First-principles data

1. In-Zn-O in the amorphous phase (In:Zn at. ratio 5:1), In atom (bonded to 5 O; 2.38 Å from the defect) at an O vacancy (charge +2; the missing O was bonded to 4 In; nearest metals In at 2.4 Å, In at 2.4 Å, In at 2.6 Å, In at 2.7 Å and In at 3.6 Å): r2SCAN meta-GGA (remark: such values missed their lab check, which had only other elements; a learned potential made the glass; the sign means little, as η is near 1) ¹¹⁵In quadrupolar coupling constant C_Q 243 MHz, quadrupolar asymmetry parameter η_Q 0.98
2. In-Zn-O in the amorphous phase (In:Zn at. ratio 1:1), In atom (bonded to 5 O at 2.05 to 2.44 Å), sample 7, generated by quenching, no defect introduced: HSE06 on r²SCAN geometries (remark: such values missed their lab check, which had only other elements; a learned potential made the glass) ¹¹⁵In quadrupolar coupling constant C_Q 206 MHz
3. In-Zn-O in the amorphous phase (In:Zn at. ratio 1:3), In atom (bonded to 5 O at 2.04 to 2.21 Å), sample 5, generated by quenching, no defect introduced: r2SCAN meta-GGA (remark: such values missed their lab check, which had only other elements; a learned potential made the glass; the sign means little, as η is near 1) ¹¹⁵In quadrupolar coupling constant C_Q 294 MHz, quadrupolar asymmetry parameter η_Q 0.93
4. In-Zn-O in the amorphous phase (In:Zn at. ratio 2:1), In atom (bonded to 6 O; 3.99 Å from the defect) at an O vacancy (charge 0; the missing O was bonded to 1 In and 3 Zn; nearest metals Zn at 1.9 Å, In at 2.2 Å, Zn at 2.3 Å, Zn at 2.3 Å and In at 3.3 Å): LAK on r²SCAN geometries (remark: such values missed their lab check, which had only other elements; a learned potential made the glass; includes a lasting rearrangement of the glass) ¹¹⁵In quadrupolar coupling constant C_Q 213 MHz
5. In-Ga-O in the amorphous phase (In:Ga at. ratio 2:1), In atom (bonded to 6 O at 2.03 to 2.34 Å), sample 4, generated by quenching, no defect introduced: HSE06 on r²SCAN geometries (remark: such values missed their lab check, which had only other elements; a learned potential made the glass; the sign means little, as η is near 1) ¹¹⁵In quadrupolar coupling constant C_Q 216 MHz
6. In-Ga-O in the amorphous phase (In:Ga at. ratio 1:5), In atom (bonded to 6 O; 3.70 Å from the defect) at an O vacancy (charge +2; the missing O was bonded to 3 Ga; nearest metals Ga at 1.9 Å, Ga at 1.9 Å, Ga at 2.0 Å, Ga at 3.5 Å and Ga at 3.6 Å): r2SCAN meta-GGA (remark: such values missed their lab check, which had only other elements; a learned potential made the glass) ¹¹⁵In quadrupolar coupling constant C_Q -158 MHz, quadrupolar asymmetry parameter η_Q 0.56
7. amorphous InGaZnO_x (In/Ga/Zn molar ratio 5/1/3), In atom (bonded to 6 O; to 5 O without the defect; 3.91 Å from the defect) at an O vacancy holding one H (charge +1; as H on metal; the missing O was bonded to 2 In and 2 Zn; nearest metals In at 1.9 Å, Zn at 2.0 Å, Zn at 2.4 Å, In at 2.6 Å and Ga at 3.5 Å): r2SCAN meta-GGA (remark: such values missed their lab check, which had only other elements; a learned potential made the glass) ¹¹⁵In quadrupolar coupling constant C_Q 394 MHz, quadrupolar asymmetry parameter η_Q 0.73
8. amorphous InGaZnO_x (In/Ga/Zn molar ratio 2/1/2), In atom (bonded to 6 O; 3.72 Å from the defect) at interstitial H (charge -1; as a hydroxyl; nearest metals In at 2.7 Å, Zn at 2.7 Å, Zn at 2.7 Å, Ga at 2.9 Å and Zn at 3.0 Å): LAK on r²SCAN geometries (remark: such values missed their lab check, which had only other elements; a learned potential made the glass; metals trap two of the electrons, and in HSE06 such forms are almost never as stable as charge +1; includes a lasting rearrangement of the glass; the sign means little, as η is near 1) ¹¹⁵In quadrupolar coupling constant C_Q -274 MHz
9. amorphous-phase In2O3, In atom (bonded to 5 O and 1 H; to 5 O without the defect; 2.38 Å from the defect) at an O vacancy holding one H (charge -1; as H on metal; the missing O was bonded to 3 In; nearest metals In at 1.7 Å, In at 1.9 Å, In at 2.2 Å, In at 3.3 Å and In at 3.7 Å): r2SCAN meta-GGA (remark: such values missed their lab check, which had only other elements; a learned potential made the glass; the structure isn't a minimum in HSE06; it may ionize in a larger cell; metals trap two of the electrons, and in HSE06 such forms are almost never as stable as charge +1) ¹¹⁵In quadrupolar coupling constant C_Q 265 MHz, quadrupolar asymmetry parameter η_Q 0.85
10. amorphous InGaZnO_x (In/Ga/Zn molar ratio 4/1/1), In atom (bonded to 6 O; 3.36 Å from the defect) at an O vacancy holding two H (charge 0; as two H on metals; the missing O was bonded to 3 In and 1 Zn; nearest metals In at 2.2 Å, Zn at 2.2 Å, In at 2.3 Å, In at 2.5 Å and Ga at 3.2 Å): HSE06 on r²SCAN geometries (remark: such values missed their lab check, which had only other elements; a learned potential made the glass) ¹¹⁵In quadrupolar coupling constant C_Q 248 MHz
11. amorphous InGaZnO_x (In/Ga/Zn molar ratio 2/3/1), In atom (bonded to 6 O; 3.26 Å from the defect) at an O vacancy holding two H (charge 0; as two H on metals; the missing O was bonded to 1 In and 2 Ga; nearest metals Ga at 2.0 Å, In at 2.1 Å, Ga at 2.5 Å, In at 3.0 Å and Ga at 3.4 Å): r2SCAN meta-GGA (remark: such values missed their lab check, which had only other elements; a learned potential made the glass; the sign means little, as η is near 1) ¹¹⁵In quadrupolar coupling constant C_Q 181 MHz, quadrupolar asymmetry parameter η_Q 0.95
12. amorphous InGaZnO_x (In/Ga/Zn molar ratio 5/1/6), In atom (bonded to 5 O at 2.04 to 2.17 Å), sample 6, generated by quenching, no defect introduced: r2SCAN meta-GGA (remark: such values missed their lab check, which had only other elements; a learned potential made the glass) ¹¹⁵In quadrupolar coupling constant C_Q 43 MHz, quadrupolar asymmetry parameter η_Q 0.67
13. amorphous In-Ga-Zn oxide (In:Ga:Zn = 1:2:1), In atom (bonded to 5 O; 3.29 Å from the defect) at an O vacancy holding one H (charge +1; as H on metal; the missing O was bonded to 1 In and 2 Ga; nearest metals Ga at 1.8 Å, Ga at 2.2 Å, In at 3.3 Å, In at 3.4 Å and Ga at 3.5 Å): HSE06 on r²SCAN geometries (remark: such values missed their lab check, which had only other elements; a learned potential made the glass) ¹¹⁵In quadrupolar coupling constant C_Q 304 MHz
14. amorphous InGaZnO_x (In/Ga/Zn molar ratio 10/1/1), In atom (bonded to 5 O; 3.69 Å from the defect) at interstitial H (charge -1; as H on metal; nearest metals Zn at 1.9 Å, Ga at 2.0 Å, In at 2.1 Å, In at 3.1 Å and In at 3.1 Å): r2SCAN meta-GGA (remark: such values missed their lab check, which had only other elements; a learned potential made the glass; usually not the lowest form at this charge) ¹¹⁵In quadrupolar coupling constant C_Q 148 MHz, quadrupolar asymmetry parameter η_Q 0.76
15. amorphous In-Ga-Zn oxide (In:Ga:Zn = 2:1:3), In atom (bonded to 5 O; 3.39 Å from the defect) at an O vacancy with one H 2.2 Å away (charge -1; as H on metal; the missing O was bonded to 1 Ga and 2 Zn; the metals nearest to the vacant site are In at 1.6 Å, In at 1.8 Å, Ga at 2.5 Å, Zn at 2.6 Å and Zn at 3.2 Å): HSE06 on r²SCAN geometries (remark: such values missed their lab check, which had only other elements; a learned potential made the glass; the structure isn't a minimum in HSE06; metals trap two of the electrons, and in HSE06 such forms are almost never as stable as charge +1; includes a lasting rearrangement of the glass) ¹¹⁵In quadrupolar coupling constant C_Q 216 MHz
16. In-Ga-O in the amorphous phase (In:Ga at. ratio 1:1), In atom (neighbours O at 2.13, 2.15, 2.18 and 2.31 Å; H at 1.78 Å; nearest metal Ga at 3.18 Å; 1.78 Å from the defect) at an O vacancy holding one H (charge -1; as H on metal; the missing O was bonded to 2 In and 2 Ga; nearest metals Ga at 2.3 Å, In at 2.3 Å, Ga at 2.5 Å, In at 2.7 Å and Ga at 2.8 Å): r2SCAN meta-GGA (remark: such values missed their lab check, which had only other elements; a learned potential made the glass; it may ionize in a larger cell; metals trap two of the electrons, and in HSE06 such forms are almost never as stable as charge +1) ¹¹⁵In quadrupolar coupling constant C_Q -270 MHz, quadrupolar asymmetry parameter η_Q 0.65
17. In-Ga-O in the amorphous phase (In:Ga at. ratio 3:1), In atom (bonded to 6 O; 3.78 Å from the defect) at an O vacancy with one H 3.2 Å away (charge -1; as H on metal; the missing O was bonded to 4 In; the metals nearest to the vacant site are In at 1.8 Å, In at 1.8 Å, In at 2.4 Å, In at 3.8 Å and In at 3.8 Å): r2SCAN meta-GGA (remark: such values missed their lab check, which had only other elements; a learned potential made the glass; metals trap two of the electrons, and in HSE06 such forms are almost never as stable as charge +1) ¹¹⁵In quadrupolar coupling constant C_Q 173 MHz, quadrupolar asymmetry parameter η_Q 0.60
18. amorphous InGaZnO_x (In/Ga/Zn molar ratio 3/1/2), In atom (bonded to 6 O; 3.76 Å from the defect) at an O vacancy holding two H (charge 0; as two H on metals; the missing O was bonded to 2 In, 1 Ga and 1 Zn; nearest metals In at 2.0 Å, In at 2.2 Å, Ga at 2.3 Å, Zn at 2.8 Å and Ga at 3.3 Å): LAK on r²SCAN geometries (remark: such values missed their lab check, which had only other elements; a learned potential made the glass; includes a lasting rearrangement of the glass) ¹¹⁵In quadrupolar coupling constant C_Q -298 MHz
19. amorphous InGaZnO_x (In/Ga/Zn molar ratio 1/4/1), In atom (bonded to 6 O; 3.82 Å from the defect) at an O vacancy (charge 0; the missing O was bonded to 1 In, 1 Ga and 2 Zn; nearest metals Zn at 1.7 Å, In at 1.7 Å, Zn at 1.8 Å, Ga at 2.4 Å and Ga at 3.6 Å): LAK on r²SCAN geometries (remark: such values missed their lab check, which had only other elements; a learned potential made the glass) ¹¹⁵In quadrupolar coupling constant C_Q 275 MHz
20. melt-quenched amorphous InGaZnO4 (quench rate 3 K/ps), In atom (bonded to 6 O; 3.75 Å from the defect) at an O vacancy with one H 2.2 Å away (charge -1; as H on metal; the missing O was bonded to 2 Ga and 1 Zn; the metals nearest to the vacant site are Ga at 1.6 Å, Ga at 1.6 Å, Zn at 2.1 Å, Ga at 3.2 Å and Zn at 3.4 Å): HSE06 on r²SCAN geometries (remark: such values missed their lab check, which had only other elements; a learned potential made the glass; metals trap two of the electrons, and in HSE06 such forms are almost never as stable as charge +1) ¹¹⁵In quadrupolar coupling constant C_Q 235 MHz
21. amorphous InGaZnO_x (In/Ga/Zn molar ratio 3/1/1), In atom (bonded to 6 O; 2.65 Å from the defect) at interstitial H (charge +1; as a hydroxyl; nearest metals Zn at 2.3 Å, In at 2.6 Å, In at 2.6 Å, In at 2.6 Å and In at 3.0 Å): r2SCAN meta-GGA (remark: such values missed their lab check, which had only other elements; a learned potential made the glass; the structure isn't a minimum in HSE06; includes a lasting rearrangement of the glass) ¹¹⁵In quadrupolar coupling constant C_Q -178 MHz, quadrupolar asymmetry parameter η_Q 0.48
22. amorphous InGaZnO_x (In/Ga/Zn molar ratio 3/2/1), In atom (bonded to 6 O at 2.07 to 2.41 Å), sample 8, generated by quenching, no defect introduced: r2SCAN meta-GGA (remark: such values missed their lab check, which had only other elements; a learned potential made the glass; the sign means little, as η is near 1) ¹¹⁵In quadrupolar coupling constant C_Q -206 MHz, quadrupolar asymmetry parameter η_Q 0.97
23. In-Ga-O in the amorphous phase (In:Ga at. ratio 1:2), In atom (bonded to 5 O; 3.33 Å from the defect) at an O vacancy (charge +2; the missing O was bonded to 3 Ga; nearest metals Ga at 1.9 Å, Ga at 2.1 Å, Ga at 2.4 Å, Ga at 3.1 Å and In at 3.3 Å): r2SCAN meta-GGA (remark: such values missed their lab check, which had only other elements; a learned potential made the glass) ¹¹⁵In quadrupolar coupling constant C_Q 253 MHz, quadrupolar asymmetry parameter η_Q 0.86
24. amorphous InGaZnO_x (In/Ga/Zn molar ratio 1/3/2), In atom (bonded to 6 O; to 5 O without the defect; 2.98 Å from the defect) at an O vacancy (charge +2; the missing O was bonded to 2 In and 1 Ga; nearest metals In at 2.2 Å, Ga at 2.8 Å, In at 3.0 Å, Zn at 3.2 Å and Ga at 3.3 Å): LAK on r²SCAN geometries (remark: such values missed their lab check, which had only other elements; a learned potential made the glass) ¹¹⁵In quadrupolar coupling constant C_Q 328 MHz